DFT results

According to transition-state theory on optB88-vdW//r2SCAN+rVV10 (no better than guessing on published processes), the initial uptake of tricarbonyl(trimethylenemethane)ruthenium with no inhibitor on pair of bare Cu(100) and, as its reference, amorphous SiO2 with 4.1 OH/nm² (partial pressure of the precursor: 10 Pa) (remark: r2SCAN+rVV10 missed its lab check on sticking probabilities; first steps on ideal surfaces, not a film's selectivity; one patch of a glass that a learned potential made; the reference surface relaxed to a lower form; the slab has a lower form; this approach missed its lab check on selectivity; uptake on Cu(100) may be too high) has a log10 of the Cu(100)/SiO2 uptake rate ratio at 150 °C of 4.5.